Relaxed structures from a DFT study of Ti at the coincidence interface of Rh(111) with N-terminated WC-type TaN(0001)

They can include metastable forms and reference structures, such as a clean host or a free molecule. Learned potentials proposed many of the starting structures, and made any amorphous part.

A periodic cell (N52Rh95Ta39Ti), relaxed in r2SCAN with the first 42 atoms held:
187
Lattice="10.7495 0 0 -5.3747 9.3093 0 -5.3747 3.1031 22.7178" pbc="T T T"
Ta 5.364 3.093 19.242
Ta -2.479 3.802 19.221
Ta 3.282 5.258 19.212
Ta -4.564 5.951 19.209
Ta -1.654 6.655 19.212
Ta 1.223 7.398 19.221
Ta -6.622 8.13 19.209
Ta -3.706 8.823 19.209
Ta -0.821 9.541 19.242
Ta -8.687 10.27 19.242
Ta -5.771 10.991 19.212
Ta -2.888 11.704 19.221
Ta 0.41 4.532 19.253
N -2.947 5.473 20.343
N 2.905 6.968 20.343
N -4.964 7.635 20.312
N -4.101 10.463 20.343
N -0.821 3.292 20.441
N 2.099 4.085 20.441
N -5.826 4.811 20.35
N -0.047 6.218 20.441
N -2.087 8.3 20.35
N 0.832 9.041 20.45
N -6.979 9.793 20.35
N -1.27 11.221 20.45
N -9.081 11.952 20.45
Rh 0.444 7.637 22.11
Rh -7.671 12.317 22.11
Rh -2.291 12.259 22.11
Rh 1.814 5.198 22.228
Rh -6.22 5.251 22.236
Rh -3.533 5.37 22.234
Rh -0.868 5.414 22.228
Rh -7.641 7.527 22.234
Rh -2.272 7.739 22.236
Rh -9.038 9.901 22.182
Rh -6.401 9.914 22.236
Rh -3.719 10.006 22.234
Rh -0.965 10.03 22.182
Rh -10.265 12.283 22.182
Rh -5.089 12.293 22.228
Rh -4.964 7.635 22.28
Rh 0.447 1.446 1.692
Rh 5.786 1.445 1.693
Rh 8.494 1.432 1.685
Rh 3.121 1.464 1.686
Rh 7.132 3.747 1.675
Rh -0.92 3.759 1.705
Rh 1.763 3.789 1.702
Rh 4.445 3.798 1.681
Rh -2.295 6.071 1.691
Rh 0.393 6.094 1.702
Rh 3.082 6.132 1.689
Rh 5.771 6.091 1.656
Rh -3.602 8.422 1.656
Rh -0.955 8.417 1.684
Rh 1.732 8.437 1.672
Rh 4.44 8.447 1.656
Rh -0.937 0.678 3.863
Rh 1.756 0.677 3.873
Rh 4.447 0.686 3.869
Rh 7.128 0.681 3.862
Rh -2.282 3.006 3.877
Rh 0.415 3.006 3.886
Rh 3.109 3.011 3.876
Rh 5.793 3.009 3.865
Rh -3.624 5.339 3.874
Rh -0.939 5.338 3.887
Rh 1.76 5.346 3.88
Rh 4.454 5.34 3.861
Rh -4.961 7.665 3.855
Rh -2.277 7.67 3.865
Rh 0.413 7.668 3.872
Rh 3.105 7.669 3.876
Rh 3.101 4.564 6.044
Rh -4.945 9.239 6.039
Rh -0.931 2.25 6.065
Rh 4.446 2.245 6.091
Rh 7.125 2.246 6.091
Rh 1.771 2.252 6.072
Rh -2.282 4.567 6.077
Rh 0.419 4.574 6.066
Rh 5.773 4.57 6.075
Rh -3.624 6.896 6.054
Rh -0.924 6.899 6.067
Rh 1.758 6.911 6.075
Rh 4.434 6.91 6.059
Rh -2.264 9.225 6.068
Rh 0.404 9.238 6.064
Rh 3.097 9.24 6.069
Rh 0.383 1.487 8.241
Rh 5.788 6.138 8.239
Rh -2.262 6.178 8.249
Rh -3.624 8.47 8.235
Rh 4.443 8.466 8.242
Rh 3.089 1.473 8.283
Rh 5.791 1.48 8.267
Rh 8.456 1.5 8.265
Rh -0.958 3.847 8.263
Rh 1.754 3.788 8.255
Rh 4.441 3.786 8.281
Rh 7.122 3.826 8.284
Rh 0.454 6.157 8.252
Rh 3.129 6.154 8.289
Rh -0.897 8.484 8.275
Rh 1.787 8.466 8.28
Rh 0.303 3.08 10.424
Rh 1.825 5.302 10.379
Rh 4.501 5.328 10.426
Rh -3.568 5.437 10.433
Rh -0.86 5.51 10.431
Rh -4.978 7.683 10.373
Rh -2.265 7.774 10.41
Rh -6.351 10.025 10.391
Rh -3.706 10.024 10.415
Rh 5.816 3.038 10.494
Rh -2.286 3.13 10.541
Rh 0.549 7.695 10.531
Ti 3.144 7.694 10.545
Rh 1.77 10.001 10.462
Rh -0.95 10.059 10.488
Rh 2.995 2.993 10.557
N 4.122 1.887 12.207
N 7.035 2.6 12.187
N -0.83 3.251 12.209
N 2.124 4.052 12.217
N -0.061 6.186 12.235
N 0.816 9.013 12.194
N 4.934 4.791 12.295
N -2.946 5.454 12.31
N 2.932 6.932 12.311
N -4.998 7.618 12.348
N -2.099 8.283 12.308
N -7.004 9.667 12.256
N -4.1 10.43 12.312
Ta 2.484 2.371 13.431
Ta 5.37 3.072 13.412
Ta -2.48 3.767 13.424
Ta 0.415 4.498 13.393
Ta -4.567 5.929 13.445
Ta -1.657 6.626 13.442
Ta 1.223 7.364 13.43
Ta -3.714 8.795 13.444
Ta -0.822 9.518 13.411
Ta 2.062 10.236 13.408
Ta -5.791 10.948 13.416
Ta 3.287 5.229 13.457
Ta -6.63 8.096 13.503
N -3.725 2.595 14.9
N -0.822 3.313 14.904
N 2.059 4.04 14.915
N 4.953 4.745 14.928
N -2.898 5.446 14.931
N -0.008 6.174 14.913
N 2.868 6.902 14.944
N -4.962 7.616 14.949
N -2.063 8.332 14.927
N 0.815 9.049 14.901
N -7.043 9.779 14.924
N -4.127 10.489 14.927
N -1.236 11.2 14.904
Ta 2.481 2.372 16.326
Ta 5.371 3.082 16.327
Ta -2.483 3.794 16.324
Ta 0.408 4.516 16.325
Ta 3.296 5.234 16.332
Ta -4.553 5.942 16.329
Ta -1.657 6.658 16.327
Ta 1.228 7.383 16.329
Ta -6.624 8.104 16.339
Ta -3.718 8.816 16.328
Ta -0.829 9.532 16.326
Ta 2.059 10.248 16.326
Ta -5.788 10.967 16.322
N -0.821 3.328 17.738
N 2.057 4.053 17.742
N 4.952 4.753 17.73
N -2.9 5.456 17.722
N -0.009 6.184 17.741
N 2.872 6.921 17.726
N -4.963 7.625 17.718
N -2.06 8.339 17.728
N -7.036 9.787 17.73
N -4.12 10.498 17.721
N -3.724 2.606 17.75
N 0.816 9.062 17.751
N -1.238 11.211 17.751

A periodic cell (N52Rh95Ta39Ti), relaxed in r2SCAN with the first 42 atoms held:
187
Lattice="10.7495 0 0 -5.3747 9.3093 0 -5.3747 3.1031 22.7178" pbc="T T T"
Ta 5.364 3.093 19.242
Ta -2.479 3.802 19.221
Ta 3.282 5.258 19.212
Ta -4.564 5.951 19.209
Ta -1.654 6.655 19.212
Ta 1.223 7.398 19.221
Ta -6.622 8.13 19.209
Ta -3.706 8.823 19.209
Ta -0.821 9.541 19.242
Ta -8.687 10.27 19.242
Ta -5.771 10.991 19.212
Ta -2.888 11.704 19.221
Ta 0.41 4.532 19.253
N -2.947 5.473 20.343
N 2.905 6.968 20.343
N -4.964 7.635 20.312
N -4.101 10.463 20.343
N -0.821 3.292 20.441
N 2.099 4.085 20.441
N -5.826 4.811 20.35
N -0.047 6.218 20.441
N -2.087 8.3 20.35
N 0.832 9.041 20.45
N -6.979 9.793 20.35
N -1.27 11.221 20.45
N -9.081 11.952 20.45
Rh 0.444 7.637 22.11
Rh -7.671 12.317 22.11
Rh -2.291 12.259 22.11
Rh 1.814 5.198 22.228
Rh -6.22 5.251 22.236
Rh -3.533 5.37 22.234
Rh -0.868 5.414 22.228
Rh -7.641 7.527 22.234
Rh -2.272 7.739 22.236
Rh -9.038 9.901 22.182
Rh -6.401 9.914 22.236
Rh -3.719 10.006 22.234
Rh -0.965 10.03 22.182
Rh -10.265 12.283 22.182
Rh -5.089 12.293 22.228
Rh -4.964 7.635 22.28
Rh 0.445 1.427 1.689
Rh 3.119 1.443 1.674
Rh 5.785 1.428 1.705
Rh 8.491 1.414 1.684
Rh -0.922 3.742 1.704
Rh 7.131 3.729 1.674
Rh 1.76 3.772 1.704
Rh 4.444 3.778 1.684
Rh -2.295 6.053 1.689
Rh 0.392 6.079 1.703
Rh 3.081 6.113 1.689
Rh 5.77 6.072 1.654
Rh -3.603 8.402 1.654
Rh -0.954 8.4 1.684
Rh 1.73 8.421 1.675
Rh 4.439 8.429 1.655
Rh -0.937 0.646 3.859
Rh 1.753 0.646 3.868
Rh 7.126 0.649 3.868
Rh 4.439 0.657 3.869
Rh -2.282 2.976 3.875
Rh 0.412 2.973 3.884
Rh 3.103 2.977 3.875
Rh 5.79 2.98 3.869
Rh -3.625 5.311 3.868
Rh -0.94 5.308 3.884
Rh 1.759 5.312 3.884
Rh 4.448 5.307 3.86
Rh -4.964 7.634 3.858
Rh -2.279 7.64 3.86
Rh 0.411 7.641 3.875
Rh 3.104 7.636 3.867
Rh 5.775 4.511 6.048
Rh -2.256 9.188 6.047
Rh 3.085 9.204 6.047
Rh -0.936 2.204 6.064
Rh 1.764 2.2 6.072
Rh 4.443 2.199 6.091
Rh 7.123 2.205 6.091
Rh -2.287 4.524 6.073
Rh 0.41 4.531 6.063
Rh 3.098 4.53 6.064
Rh -3.625 6.852 6.052
Rh -0.933 6.859 6.063
Rh 1.751 6.869 6.072
Rh 4.437 6.866 6.052
Rh -4.957 9.187 6.052
Rh 0.414 9.19 6.091
Rh 0.369 1.419 8.24
Rh -2.266 6.123 8.239
Rh 3.126 6.054 8.239
Rh 5.79 6.096 8.247
Rh -3.635 8.409 8.247
Rh 4.449 8.4 8.246
Rh 3.082 1.407 8.281
Rh 5.785 1.428 8.274
Rh 8.444 1.44 8.272
Rh 1.747 3.714 8.256
Rh 4.445 3.726 8.273
Rh -0.967 3.782 8.257
Rh 7.118 3.78 8.28
Rh 0.45 6.099 8.256
Rh -0.91 8.43 8.273
Rh 1.779 8.408 8.279
Rh 0.285 2.979 10.405
Rh 1.817 5.2 10.402
Rh 4.501 5.263 10.416
Rh -3.565 5.404 10.421
Rh -0.873 5.415 10.405
Rh 3.154 7.537 10.422
Ti -4.965 7.635 10.427
Rh -2.27 7.709 10.416
Rh -6.378 9.932 10.416
Rh -3.736 9.963 10.421
Rh 5.826 2.985 10.484
Rh 1.736 9.921 10.485
Rh -0.961 9.996 10.485
Rh 3.02 2.917 10.56
Rh -2.296 3.077 10.561
Rh 0.502 7.6 10.559
N 4.12 1.914 12.194
N 7.039 2.626 12.194
N -0.829 3.277 12.215
N 2.117 4.085 12.214
N -0.056 6.232 12.215
N 0.821 9.053 12.193
N 4.943 4.818 12.299
N -2.955 5.479 12.315
N 2.913 6.972 12.315
N -2.104 8.313 12.299
N -6.982 9.773 12.299
N -4.101 10.454 12.315
N -4.964 7.635 12.351
Ta 2.489 2.398 13.43
Ta 5.368 3.097 13.411
Ta -2.477 3.798 13.43
Ta 0.41 4.532 13.387
Ta 3.283 5.261 13.438
Ta -1.658 6.655 13.438
Ta 1.219 7.399 13.429
Ta -0.825 9.542 13.412
Ta 2.064 10.265 13.412
Ta -5.768 10.988 13.438
Ta -4.565 5.95 13.462
Ta -6.623 8.131 13.462
Ta -3.705 8.823 13.462
N -3.724 2.613 14.901
N -0.819 3.337 14.91
N 2.059 4.065 14.91
N 4.955 4.762 14.927
N -2.898 5.464 14.932
N -0.01 6.194 14.91
N 2.872 6.931 14.932
N -2.062 8.352 14.927
N 0.816 9.071 14.902
N -7.037 9.79 14.927
N -4.117 10.51 14.932
N -1.236 11.22 14.901
N -4.965 7.635 14.952
Ta 2.483 2.389 16.326
Ta 5.372 3.097 16.327
Ta -2.482 3.808 16.326
Ta 0.41 4.532 16.324
Ta 3.297 5.252 16.327
Ta -4.553 5.956 16.333
Ta -1.656 6.672 16.327
Ta 1.229 7.398 16.326
Ta -6.624 8.118 16.333
Ta -3.716 8.83 16.333
Ta -0.828 9.546 16.327
Ta 2.061 10.262 16.327
Ta -5.785 10.981 16.327
N -0.819 3.338 17.74
N 2.059 4.064 17.739
N 4.95 4.762 17.729
N -2.898 5.465 17.723
N -0.009 6.194 17.74
N 2.873 6.93 17.723
N -4.964 7.635 17.719
N -2.058 8.348 17.729
N -7.035 9.795 17.729
N -4.118 10.509 17.723
N -3.724 2.615 17.751
N 0.817 9.07 17.751
N -1.237 11.22 17.75

A periodic cell (N52Rh95Ta39Ti), relaxed in r2SCAN with the first 42 atoms held:
187
Lattice="10.7495 0 0 -5.3747 9.3093 0 -5.3747 3.1031 22.7178" pbc="T T T"
Ta 5.364 3.093 19.242
Ta -2.479 3.802 19.221
Ta 3.282 5.258 19.212
Ta -4.564 5.951 19.209
Ta -1.654 6.655 19.212
Ta 1.223 7.398 19.221
Ta -6.622 8.13 19.209
Ta -3.706 8.823 19.209
Ta -0.821 9.541 19.242
Ta -8.687 10.27 19.242
Ta -5.771 10.991 19.212
Ta -2.888 11.704 19.221
Ta 0.41 4.532 19.253
N -2.947 5.473 20.343
N 2.905 6.968 20.343
N -4.964 7.635 20.312
N -4.101 10.463 20.343
N -0.821 3.292 20.441
N 2.099 4.085 20.441
N -5.826 4.811 20.35
N -0.047 6.218 20.441
N -2.087 8.3 20.35
N 0.832 9.041 20.45
N -6.979 9.793 20.35
N -1.27 11.221 20.45
N -9.081 11.952 20.45
Rh 0.444 7.637 22.11
Rh -7.671 12.317 22.11
Rh -2.291 12.259 22.11
Rh 1.814 5.198 22.228
Rh -6.22 5.251 22.236
Rh -3.533 5.37 22.234
Rh -0.868 5.414 22.228
Rh -7.641 7.527 22.234
Rh -2.272 7.739 22.236
Rh -9.038 9.901 22.182
Rh -6.401 9.914 22.236
Rh -3.719 10.006 22.234
Rh -0.965 10.03 22.182
Rh -10.265 12.283 22.182
Rh -5.089 12.293 22.228
Rh -4.964 7.635 22.28
Rh 0.447 1.412 1.687
Rh 3.119 1.432 1.677
Rh 5.787 1.417 1.69
Rh 8.494 1.401 1.684
Rh -0.918 3.73 1.703
Rh 7.133 3.719 1.676
Rh 1.762 3.763 1.702
Rh 4.443 3.77 1.682
Rh -2.292 6.043 1.69
Rh 0.397 6.07 1.705
Rh 3.082 6.103 1.692
Rh 5.769 6.061 1.655
Rh -3.602 8.392 1.655
Rh -0.951 8.39 1.682
Rh 1.732 8.41 1.677
Rh 4.441 8.417 1.658
Rh 5.798 2.964 3.847
Rh -2.276 7.611 3.844
Rh -0.933 0.628 3.867
Rh 1.761 0.628 3.873
Rh 4.443 0.64 3.868
Rh 7.125 0.633 3.869
Rh -2.279 2.956 3.875
Rh 0.408 2.958 3.866
Rh 3.108 2.954 3.878
Rh -3.622 5.288 3.867
Rh -0.935 5.288 3.884
Rh 1.762 5.29 3.889
Rh 4.452 5.284 3.868
Rh -4.958 7.615 3.86
Rh 0.411 7.624 3.88
Rh 3.106 7.62 3.875
Rh -3.614 6.821 6.049
Rh -0.927 2.183 6.062
Rh 1.77 2.17 6.076
Rh 4.436 2.166 6.097
Rh 7.123 2.18 6.086
Rh -2.278 4.494 6.077
Rh 0.415 4.5 6.067
Rh 3.096 4.493 6.071
Rh 5.778 4.491 6.067
Rh -0.931 6.833 6.062
Rh 1.75 6.841 6.077
Rh 4.444 6.835 6.054
Rh -4.943 9.162 6.061
Rh -2.265 9.162 6.078
Rh 0.408 9.166 6.092
Rh 3.1 9.177 6.076
Rh 0.394 1.384 8.248
Rh 3.123 6.015 8.245
Rh 5.793 6.049 8.234
Rh -2.253 6.09 8.24
Rh -3.607 8.397 8.241
Rh 4.443 8.373 8.232
Ti 3.094 1.38 8.339
Rh 5.775 1.394 8.265
Rh 8.446 1.411 8.275
Rh -0.947 3.742 8.257
Rh 1.76 3.665 8.266
Rh 4.435 3.68 8.277
Rh 7.119 3.74 8.276
Rh 0.465 6.059 8.261
Rh -0.909 8.399 8.268
Rh 1.772 8.377 8.281
Rh 0.3 2.919 10.412
Rh 1.845 5.124 10.442
Rh 4.508 5.234 10.42
Rh -3.561 5.353 10.412
Rh -0.849 5.357 10.397
Rh 3.131 7.516 10.416
Rh -4.972 7.593 10.377
Rh -2.247 7.665 10.425
Rh -6.39 9.898 10.412
Rh -3.73 9.897 10.449
Rh -0.934 9.937 10.442
Rh 3.108 2.857 10.496
Rh 5.828 2.947 10.491
Rh -2.29 3.048 10.544
Rh 1.735 9.885 10.497
Rh 0.503 7.551 10.554
N 4.111 1.933 12.185
N 7.036 2.64 12.198
N -0.833 3.296 12.224
N -0.056 6.252 12.216
N 0.827 9.067 12.21
N 2.063 4.137 12.255
N 4.931 4.839 12.31
N -2.96 5.487 12.308
N 2.905 6.985 12.316
N -4.969 7.647 12.346
N -2.094 8.344 12.287
N -6.974 9.791 12.305
N -4.095 10.505 12.309
Ta 2.487 2.428 13.43
Ta 5.36 3.109 13.412
Ta -2.485 3.813 13.429
Ta 0.389 4.552 13.407
Ta 3.277 5.275 13.442
Ta -1.666 6.679 13.434
Ta 1.214 7.419 13.433
Ta -3.709 8.845 13.441
Ta -0.824 9.565 13.414
Ta 2.064 10.28 13.416
Ta -5.771 11.006 13.444
Ta -4.562 5.968 13.455
Ta -6.627 8.146 13.456
N -3.727 2.625 14.904
N -0.827 3.35 14.917
N 2.055 4.077 14.922
N 4.95 4.772 14.93
N -2.902 5.48 14.932
N -0.017 6.21 14.913
N 2.87 6.942 14.935
N -4.965 7.648 14.943
N -2.065 8.365 14.921
N 0.814 9.084 14.908
N -7.038 9.803 14.93
N -4.123 10.525 14.931
N -1.239 11.234 14.901
Ta 2.481 2.398 16.327
Ta 5.369 3.106 16.327
Ta -2.486 3.818 16.327
Ta 0.407 4.542 16.329
Ta 3.295 5.26 16.329
Ta -4.556 5.966 16.329
Ta -1.66 6.683 16.326
Ta 1.227 7.408 16.328
Ta -6.625 8.127 16.33
Ta -3.719 8.84 16.326
Ta -0.831 9.556 16.326
Ta 2.059 10.271 16.329
Ta -5.788 10.99 16.328
N -0.822 3.344 17.742
N 2.058 4.069 17.741
N 4.95 4.769 17.73
N -2.901 5.472 17.722
N -0.011 6.2 17.741
N 2.873 6.937 17.723
N -4.965 7.641 17.716
N -2.061 8.355 17.728
N -7.036 9.799 17.73
N -4.119 10.514 17.722
N -3.725 2.62 17.751
N 0.815 9.076 17.751
N -1.238 11.225 17.751

A slab (N52Rh96Ta39Ti), relaxed in r2SCAN with the first 42 atoms held:
188
Lattice="10.7495 0 0 -5.3747 9.3093 0 0 0 33.78" pbc="T T F"
Ta 4.554 0.231 13.391
Ta 7.436 0.96 13.391
Ta -0.397 1.681 13.361
Ta 2.486 2.393 13.37
Ta 5.363 3.092 13.391
Ta 8.27 3.801 13.37
Ta 0.41 4.53 13.402
Ta 3.281 5.257 13.361
Ta 6.184 5.95 13.358
Ta -1.655 6.654 13.361
Ta 1.222 7.397 13.37
Ta 4.126 8.129 13.358
Ta -3.707 8.822 13.358
N 9.144 0.483 14.499
N 1.273 1.152 14.492
N 4.922 4.809 14.499
N -2.947 5.472 14.492
N 2.904 6.967 14.492
N 5.784 7.633 14.461
N -2.088 8.299 14.499
N 4.104 1.91 14.599
N 7.043 2.641 14.599
N -0.821 3.291 14.59
N 2.099 4.084 14.59
N -0.048 6.216 14.59
N 0.832 9.04 14.599
Rh 7.085 0.591 16.331
Rh 4.41 0.719 16.331
Rh 3.083 2.949 16.259
Rh 5.859 2.972 16.331
Rh 8.452 3.007 16.259
Rh 0.443 7.636 16.259
Rh 9.723 0.604 16.385
Rh 1.655 0.696 16.383
Rh 0.285 2.982 16.377
Rh 1.813 5.197 16.377
Rh 4.528 5.25 16.385
Rh -0.869 5.412 16.377
Rh 7.215 5.369 16.383
Rh 3.107 7.526 16.383
Rh 5.784 7.633 16.429
Rh -2.273 7.738 16.385
Ti 2.473 8.593 5.418
N 9.002 0.397 6.367
N 2.863 7.036 6.366
N 0.933 9.032 6.371
N 1.214 1.178 6.488
N 4.15 1.891 6.495
N 7.008 2.629 6.518
N -0.867 3.308 6.479
N 2.064 4.08 6.494
N 4.947 4.817 6.476
N -2.898 5.489 6.483
N 0 6.187 6.516
N 5.794 7.648 6.506
N -2.025 8.341 6.474
Ta 2.473 2.384 7.5
Ta 5.327 3.12 7.493
Ta 8.275 3.817 7.501
Ta 0.41 4.485 7.497
Ta 6.19 5.955 7.497
Ta -1.661 6.69 7.499
Ta -3.683 8.85 7.479
Ta 4.579 0.236 7.563
Ta 7.413 1.039 7.607
Ta -0.43 1.641 7.557
Ta 3.285 5.274 7.558
Ta 1.174 7.331 7.604
Ta 4.217 8.091 7.598
N 9.094 0.476 9.066
N 1.232 1.201 9.091
N 4.131 1.894 9.099
N 7.03 2.616 9.124
N -0.813 3.33 9.089
N 2.071 4.057 9.098
N 4.939 4.757 9.084
N -2.897 5.48 9.084
N -0.004 6.205 9.122
N 2.887 6.916 9.066
N 5.779 7.627 9.111
N -2.067 8.365 9.082
N 0.821 9.069 9.073
Ta 4.543 0.236 10.481
Ta 7.439 0.951 10.492
Ta -0.411 1.669 10.473
Ta 2.48 2.384 10.474
Ta 5.369 3.095 10.481
Ta 8.268 3.812 10.477
Ta 0.412 4.53 10.486
Ta 3.3 5.246 10.473
Ta 6.196 5.956 10.466
Ta -1.66 6.676 10.473
Ta 1.232 7.397 10.487
Ta 4.129 8.112 10.476
Ta -3.722 8.83 10.463
N 9.091 0.48 11.885
N 1.254 1.193 11.873
N 4.137 1.909 11.907
N 7.026 2.617 11.909
N -0.822 3.334 11.896
N 2.059 4.062 11.896
N 4.951 4.764 11.88
N -2.901 5.467 11.873
N -0.013 6.193 11.898
N 2.876 6.93 11.877
N 5.788 7.632 11.864
N -2.064 8.348 11.88
N 0.817 9.068 11.911
Rh 1.729 2.212 18.543
Rh 4.438 2.219 18.527
Rh 7.142 2.201 18.527
Rh -2.258 4.55 18.544
Rh 1.76 6.834 18.543
Rh 0.4 9.177 18.527
Rh -0.958 2.199 18.553
Rh 0.411 4.532 18.564
Rh 3.116 4.514 18.554
Rh 5.816 4.53 18.558
Rh 4.453 6.845 18.572
Rh -3.614 6.877 18.572
Rh -0.926 6.884 18.553
Rh -4.983 9.185 18.572
Rh -2.29 9.215 18.558
Rh 3.08 9.162 18.558
Rh 0.405 1.434 20.742
Rh 3.101 1.43 20.74
Rh 5.785 1.43 20.732
Rh 8.466 1.436 20.734
Rh 4.44 3.749 20.734
Rh -0.937 3.763 20.735
Rh 1.752 3.751 20.735
Rh 7.127 3.755 20.74
Rh -2.271 6.088 20.742
Rh 0.417 6.085 20.735
Rh 3.098 6.079 20.742
Rh -0.925 8.415 20.734
Rh 1.753 8.415 20.74
Rh 5.788 6.08 20.753
Rh -3.617 8.417 20.754
Rh 4.436 8.414 20.753
Rh 1.755 0.659 22.947
Rh 4.441 0.658 22.944
Rh 7.129 0.654 22.944
Rh 9.818 0.657 22.945
Rh 3.1 2.987 22.945
Rh 5.788 2.984 22.944
Rh 8.476 2.981 22.945
Rh 4.442 5.312 22.945
Rh 7.133 5.31 22.947
Rh -2.276 7.637 22.945
Rh 0.408 7.637 22.945
Rh 3.097 7.636 22.947
Rh 5.786 7.638 22.949
Rh 0.413 2.985 22.951
Rh -0.931 5.309 22.951
Rh 1.753 5.311 22.951
Rh -0.934 2.207 25.127
Rh 1.756 2.21 25.127
Rh 4.442 2.209 25.125
Rh 7.128 2.206 25.125
Rh -2.278 4.533 25.127
Rh 0.41 4.536 25.129
Rh 3.098 4.536 25.127
Rh 5.785 4.534 25.125
Rh -3.62 6.861 25.126
Rh -0.935 6.864 25.126
Rh 1.751 6.864 25.126
Rh 4.439 6.863 25.125
Rh -4.964 9.192 25.126
Rh -2.276 9.191 25.125
Rh 0.408 9.191 25.125
Rh 3.096 9.191 25.125
Rh 0.413 1.432 27.279
Rh 3.1 1.433 27.279
Rh 5.788 1.433 27.279
Rh 8.476 1.433 27.278
Rh -0.93 3.761 27.28
Rh 1.756 3.76 27.281
Rh 4.444 3.76 27.278
Rh 7.133 3.761 27.279
Rh -2.274 6.088 27.279
Rh 0.414 6.087 27.281
Rh 3.101 6.087 27.279
Rh 5.788 6.088 27.277
Rh -3.618 8.414 27.277
Rh -0.929 8.414 27.278
Rh 1.758 8.413 27.279
Rh 4.445 8.414 27.277
